Simulation summary

| Compound | Symmetry | Case | Method | Remark | Result | lab value |
|---|---|---|---|---|---|---|
| gallium aluminum phosphide Ga₅AlP₆ | P1 | - | DFT (PBE) | - | a-axis length 3.894 Å; unit-cell parameter b 6.742 Å; cell parameter along the c axis 10.30 Å | - |
| CuPt-ordered InGaP₂ | R3m | neutral In vacancy (VIn), periodic cell with 28 atoms | DFT (PBEsol) | doubtful: the moment doesn't fit the electron count, so bands are partly filled on this k-mesh | total spin magnetic moment of the cell 0.690 μ_B; highest spin moment of any atom 0.144 μ_B | - |
| SrSbBr | Fdd2 | - | GLLB-SC | - | theoretical E_gap 0.79 eV | - |
| indium aluminum oxide InAl₃O₆ | R3 | - | HSEsol | - | theoretical width of the largest electronic gap close to EF 5.158 eV; theoretical gap between the highest occupied and lowest unoccupied levels 5.158 eV | - |
| LaYGeI₂ | R3m | isolated sheet, 1L nanosheet | PBE+D3(BJ) | doubtful | E_vac − E_CBM 4.53 eV | - |
| 3R-tungsten(IV) sulfide | - | isolated sheet, 1L nanosheet | DFT (PBE) | - | E_vac − E_CBM 3.89 eV | - |
| Fe (elemental iron) | - | (001) slab, ~14 Å thick, outermost Fe replaced by Cu | DFT (PBE) | doubtful | vacuum work function 4.55 eV | - |
| ZrTiS2Se2 | Pm | sheet, 1 layer | DFT (PBE) | doubtful | density of states within about 0.2 eV of the Fermi energy 0.124 states/eV per atom | - |
| tantalum hafnium silicide Ta₂HfSi₆ | C222 | (001) surface plane, t_film = 19.9 Å | DFT (PBE) | - | density of states within about 0.2 eV of the Fermi energy 0.388 states/eV per atom | - |
| Ga₄Al₄N₅P₃ | Pm | - | SevenNet-0 (machine-learned potential) | - | modulus of rigidity (Hill average) 45.39 GPa; Young's modulus E in the Hill approximation 118.6 GPa; Poisson's ratio (Voigt–Reuss–Hill average) 0.306; empirically estimated Vickers hardness 6.853 GPa | - |
| YScN2 | P4/mmm | (110) surface, 9.4 Å film | DFT (PBEsol) | - | surface formation energy 1.03 J/m^2 | - |
| intermetallic TiCo | Pm3̄m | (110) surface plane, t_film = 6.2 Å | DFT (PBEsol) | doubtful | spin polarisation in the vicinity of the Fermi level 0.72 % | - |
| rocksalt scandium(III) nitride | Fm3̄m | Zr-on-Sc substitution (ZrSc), substituted fraction x = 1/16 | DFT (PBE) | - | a-axis length 4.521 Å; average bond length at the dopant site (6 nearest neighbors) 2.243 Å; relative change in volume per atom 0.248 % | - |
| L12 PtNi₃ | Pm3̄m | - | r2SCAN meta-GGA | - | density of states within about 0.2 eV of the Fermi energy 1.247 states/eV per atom; spin polarisation in the vicinity of the Fermi level -75.48 %; highest spin moment of any atom 0.930 μ_B | - |
| mercury zinc telluride HgZn₂Te₃ | P3m1 | (112̄0) surface plane, t_film = 6.6 Å | HSE06@PBE | - | valence band maximum below the vacuum level 5.56 eV | - |
| rock-salt PbSe | Fm-3m | (001) surface, 9.1 Å film | DFT (PBEsol) | - | E_vac − E_CBM 3.78 eV | PbSe (Fm-3m): electron affinity 4.2 eV |